At the DFT (r2SCAN) level, Th2GaH4 (space group I4/mcm) shows a crystallographic density D_x of 9.596 g/cm^3, a ⟨d_NN⟩ of 2.223 angstrom, a cell length a of 7.550 angstrom, a lattice parameter c of 6.531 angstrom and a mean bond length between the Ga site and its 18 nearest neighbours of 3.162 angstrom.

At the DFT (PBEsol) level, Sb2S2Te (space group I4/mmm) shows a crystallographic density D_x of 5.906 g/cm^3, a ⟨d_NN⟩ of 2.826 angstrom, a cell length a of 4.455 angstrom, a lattice parameter c of 12.33 angstrom and a mean bond length between the Sb site and its 5 nearest neighbours of 2.779 angstrom.

As measured, CuMnO2 (crednerite, C2/m) has a density of 5.34 g/cm³. According to DFT (PBE), CuMnO2 (space group P4/mmm) has a crystallographic density D_x of 5.934 g/cm^3, a ⟨d_NN⟩ of 2.055 angstrom, a cell length a of 2.907 angstrom, a lattice parameter c of 4.984 angstrom and a mean bond length between the Cu site and its 6 nearest neighbours of 2.201 angstrom.

According to DFT (PBEsol), NbTi3O8 (space group C2/m) has a crystallographic density D_x of 4.709 g/cm^3, a ⟨d_NN⟩ of 1.967 angstrom, a cell length a of 9.312 angstrom, a lattice parameter b of 5.929 angstrom, a lattice parameter c of 4.656 angstrom and a cell angle beta (conventional cell) of 90.43 °.

According to DFT (PBEsol), W3MoSe12 (space group P4/mmm) has a crystallographic density D_x of 5.669 g/cm^3, a ⟨d_NN⟩ of 2.441 angstrom, a cell length a of 9.768 angstrom, a lattice parameter c of 4.897 angstrom and a mean bond length between the Se site and its 2 nearest neighbours of 2.444 angstrom.

Experiment gives unstrained CoSi2 (cubic, Fm-3m) a density of 4.95 g/cm³. According to DFT (PBEsol), fluorite-type cobalt disilicide (space group Fm-3m) ((001) in-plane biaxial strain of +1.6%) has a crystallographic density D_x of 5.029 g/cm^3, a ⟨d_NN⟩ of 2.312 angstrom, a shortest Co–neighbor distance in the first coordination shell of 2.312 angstrom, a distance from cobalt to the furthest atom in its first coordination sphere of 2.312 angstrom and an ε_zz (z normal to the (001) plane) of -1.797 %.

According to DFT (PBEsol), Ba2HfZrO6 (space group Fm-3m) ((001) in-plane biaxial strain of -3%) has a crystallographic density D_x of 7.650 g/cm^3, a ⟨d_NN⟩ of 2.205 angstrom, a shortest Ba–neighbor distance in the first coordination shell of 2.862 angstrom, a distance from barium to the furthest atom in its first coordination sphere of 2.932 angstrom and an ε_zz (z normal to the (001) plane) of 1.674 %.

At the PBE+D3(BJ) level, BiSbSe3 (space group Cm) shows a crystallographic density D_x of 7.038 g/cm^3, a ⟨d_NN⟩ of 2.724 angstrom, a cell length a of 14.65 angstrom, a lattice parameter b of 4.001 angstrom, a lattice parameter c of 9.163 angstrom and a cell angle beta (conventional cell) of 93.99 °.

According to DFT (PBE), Pb3ZrTi2O9 (space group P-3m1) has a crystallographic density D_x of 7.895 g/cm^3, a ⟨d_NN⟩ of 2.109 angstrom, a cell length a of 5.711 angstrom, a lattice parameter c of 7.093 angstrom and a mean bond length between the Zr site and its 6 nearest neighbours of 2.100 angstrom.

At the r²SCAN+rVV10 level, Ge2In2O5 (space group P-3m1) shows a crystallographic density D_x of 6.323 g/cm^3, a ⟨d_NN⟩ of 2.235 angstrom, a cell length a of 3.330 angstrom, a lattice parameter c of 12.44 angstrom and a mean bond length between the In site and its 3 nearest neighbours of 2.070 angstrom.

At the DFT (r2SCAN) level, cubic dicalcium germanide shows a crystallographic density D_x of 2.750 g/cm^3, a ⟨d_NN⟩ of 3.106 angstrom, a cell length a of 7.172 angstrom and a mean bond length between the Ca site and its 4 nearest neighbours of 3.106 angstrom.

According to DFT (PBEsol), NbZrC2 (space group P4/nmm) has a crystallographic density D_x of 7.307 g/cm^3, a ⟨d_NN⟩ of 2.231 angstrom, a cell length a of 3.226 angstrom, a lattice parameter c of 9.093 angstrom and a mean bond length between the Nb site and its 6 nearest neighbours of 2.259 angstrom.